Calculated properties

- AlB2N3 (space group Cm), under 4 GPa: mBJ (remark: doubtful) hole effective mass (harmonic mean over directions) 1.141 m0
- KCrSe2 (space group R-3m): DFT-PBE maximum spin magnetic moment on a single atom 2.849 Bohr magnetons